DFT results

vdW-DF2 run on CNMe adsorbed on bare Cu(111), coverage 1.14 per nm², intact finished: shortest C_ads–Cu_surf bond distance = 1.93 Å